DFT results

TiNbCSi [R3m]
functional: PET-OMat-S (machine-learned potential)
lowest optical phonon at the zone centre (negative if imaginary): 162.7 cm⁻¹

GaAlNP [P3m1], +3% [0001] uniaxial strain
functional: PBEsol
lowest optical phonon at the zone centre (negative if imaginary): 117.5 cm⁻¹

Bi<sub>2</sub>Se<sub>2</sub>Te, 2D slab, in-plane ε<sub>xx</sub> = ε<sub>yy</sub> = +2%
functional: PBE
lowest optical phonon at the zone centre (negative if imaginary): 37.78 cm⁻¹

wurtzite GaP [P63mc], +2% biaxial strain in the (10-10) plane
functional: r2SCAN
lowest optical phonon at the zone centre (negative if imaginary): 83.03 cm⁻¹

Cd<sub>2</sub>SSe [R3m], (0001)-plane biaxial strain: -1%
functional: PBEsol
lowest optical phonon at the zone centre (negative if imaginary): 35.55 cm⁻¹

TiRuIrAl [P4mm]
functional: PET-MAD-S 1.6 (machine-learned potential)
lowest optical phonon at the zone centre (negative if imaginary): 128.7 cm⁻¹

Mg2PbSi [P63/mmc]
functional: revPBE
lowest optical phonon at the zone centre (negative if imaginary): -100.6 cm⁻¹

Sr<sub>2</sub>TiSnO<sub>6</sub> [I4/m], with the lattice vectors of Sr<sub>2</sub>HfSnO<sub>6</sub>
functional: PBE
lowest optical phonon at the zone centre (negative if imaginary): -44.16 cm⁻¹
mean electronic relative permittivity: 5.183
long-wavelength refractive index (mean over directions): 2.277
birefringence (extraordinary less ordinary index): 0.014